DFT results

amorphous In-Ga oxide (In:Ga = 1:5), Ga atom (bonded to 5 O; 3.62 Å from the defect) at an O vacancy (charge +2; the missing O was bonded to 3 Ga; nearest metals Ga at 1.6 Å, Ga at 2.0 Å, Ga at 2.1 Å, In at 2.9 Å and Ga at 3.6 Å); DFT (r2SCAN) (remark: not checked against measurements; a learned potential made the glass; without the cell's charged background, about 0.2 eV higher per unit of positive charge; with the core hole its sign may differ); initial-state ΔBE(Ga 1s) vs. the Ga mean in the defect-free film: -0.23 eV; Ga 1s binding energy shift in the initial-state approximation, relative to the same atom without the defect: -0.27 eV
amorphous Ga2O3, Ga atom (bonded to 5 O; 3.41 Å from the defect) at interstitial H (charge -1; as H on metal; nearest metals Ga at 1.5 Å, Ga at 2.6 Å, Ga at 3.4 Å, Ga at 3.4 Å and Ga at 3.5 Å); DFT (r2SCAN) (remark: not checked against measurements; a learned potential made the glass; usually not the lowest form at this charge; without the cell's charged background, about 0.2 eV higher per unit of positive charge; with the core hole its sign may differ); initial-state ΔBE(Ga 1s) vs. the Ga mean in the defect-free film: 0.19 eV; Ga 1s binding energy shift in the initial-state approximation, relative to the same atom without the defect: -0.07 eV